Simulation summary

Q: What does GGA-PBEsol give for a neutral V(Pd) center in tetragonal PdZnF4 (space group I-4, no. 82) (24-atom cell)?
A: The average outward relaxation of the first-neighbor shell around the defect is -0.122 Å and the largest displacement of a host atom is 0.886 Å.

Q: What does r²SCAN+SOC give for a neutral Sn-on-Zr antisite (8-fold site) in Zr5Sn3C (space group P63/mcm) (36-atom cell) (remark: doubtful: the average over energy may be far from the value at the Fermi level itself, and can even change the other way)?
A: The DOS within ~0.4 eV of E_F is 0.466 states/eV per atom.

Task: estimate the GGA-PBEsol result for a neutral V(Br) center in a sheet of YFBr2 (36-atom cell, from the pure elements).
Answer: defect formation energy 3.99 eV

Q: What does SG4 give for monoclinic NbTi3Si3Ge (space group Pm, no. 6)?
A: The DOS within ~0.4 eV of E_F is 0.595 states/eV per atom.

Q: What does r²SCAN+rVV10 give for trigonal SrFeO6I (space group P312, no. 149) (remark: not the ground state)?
A: The highest spin magnetic moment among all atomic sites is 4.054 Bohr magnetons.

Q: What does HISS give for the (010) face of monoclinic Sc4SbBi3 (space group P2/c, no. 13) (8.3 Å film)?
A: The calculated bandgap energy is 0.00 eV.

Q: What does HSE give for a Sr(La) center in tetragonal MgLaRhGe2 (space group I-4m2, no. 119) (1 in 5)?
A: The substitution energy E_sub is 1.43 eV.

Task: estimate the HSE06+D3(BJ) result for a two-dimensional crystal of monoclinic HfPt4S4Se6 (space group C2/m, no. 12) (2 layers).
Answer: electron affinity 4.57 eV

Task: estimate the GGA-PBEsol result for tetragonal Ti2Nb2CN3 (space group P4mm, no. 99).
Answer: volume 10.1 Å3/atom

Task: estimate the HSE result for hexagonal CaLa3Te4 (space group P6_3/mmc, no. 194).
Answer: DOS within ~0.4 eV of E_F 0.445 states/eV per atom, Voigt–Reuss–Hill shear modulus 19.62 GPa, Hill-averaged Young's modulus 52.29 GPa, elastic modulus C11 69.26 GPa, elastic modulus C12 37.70 GPa and elastic modulus C13 45.44 GPa

Task: estimate the HSE result for a neutral V(Zr) center (8-fold site) in hexagonal Zr5Sb3 (space group P6_3/mcm, no. 193) (32-atom cell).
Answer: DOS within ~0.4 eV of E_F 0.646 states/eV per atom

Task: estimate the DFT-LDA result for Sr6HfO8 (space group Fm-3m) (remark: doubtful: it includes the strain energy of another functional's geometry).
Answer: formation energy per atom -3.29 eV atom⁻¹

Task: estimate the HSE result for a Lu(Ba) center in orthorhombic BaTiO3 (25% Lu).
Answer: calculated widest band gap in the vicinity of the Fermi level 3.545 eV and calculated highest occupied to lowest unoccupied eigenvalue gap 0.000 eV
As measured, undoped BaTiO3 (perovskite, P4mm) has a band gap of 3.3 eV (approximate).

Q: What does EAM (force field) give for the (001) face of monoclinic W2Mo9 (space group C2/m, no. 12) (10.9 Å film)?
A: The surface energy per unit area is 2.67 J m-2.

Task: estimate the DFT-LDA result for a Si(Al) center in monoclinic H6AlO4I (space group C2/c, no. 15) (1 in 4).
Answer: calculated widest band gap in the vicinity of the Fermi level 3.697 eV and calculated highest occupied to lowest unoccupied eigenvalue gap 0.000 eV

Q: What does SOGGA give for the (11-20) face of trigonal Co3PdNi2 (space group P3m1, no. 156) (6.3 Å film)?
A: The DOS within ~0.2 eV of E_F is 1.250 states/eV per atom, the spin polarization near the Fermi level is -73.87 % and the highest spin magnetic moment among all atomic sites is 1.969 Bohr magnetons.